[r2SCAN+D3(BJ)] Mg2Zn3O5 in Imm2, -0.75% biaxial strain in the (001) plane: calculated electronic band gap = 2.10 eV; vs experiment: Zn0.6Mg0.4O (alloy, wurtzite, P63mc): optical gap 4.35 eV (film, 298 K, direct-gap plot, excitonic edge, barrier layer, optical transmittance)
[PBEsol] ScLi2 in No. 139, same cell size and shape as ScAg2: calculated electronic band gap = 0.00 eV